Compound  Symmetry  Theory  Mixing energy relative to Rb4SiO4 and Rb4GeO4 in the P-1 structure [meV atom⁻¹]
Rb8SiGeO8  P1  r²SCAN  0.873